Simulation summary

CoCp2 adsorbed on Ge(100)-(2×1), with one H on each dimer atom (coverage 0.78 per nm², intact) was studied in HSE06-D3//r2SCAN+rVV10 (remark: not checked against measurements; the gap nearly closes, so it's sensitive to the cell and method), where its adsorption energy (negative if bound) equals -0.61 eV.
SiMe4 adsorbed on Si(100)-(2×1), with one H on each dimer atom (coverage 0.85 per nm², intact) was studied in ωB97M-V//r2SCAN+rVV10 (remark: not checked against measurements), where its adsorption energy (negative if bound) equals -0.36 eV.
Within RPBE-D3//r2SCAN+rVV10, adsorbed B2H6 on an unsupported MoS2 monolayer (coverage 0.72 per nm², intact) (remark: not checked against measurements) is found to have an adsorption energy (negative if bound) of -0.26 eV.
Within rev-vdW-DF2, HCHO adsorbed on Si-terminated MnP-type RhSi(011) (axes b < a < c) (remark: this method missed its lab check) is found to have an adsorption energy (negative if bound) of -1.63 eV and a formation energy (against CH4(g), H2O(g) and H2(g)) of 0.71 eV.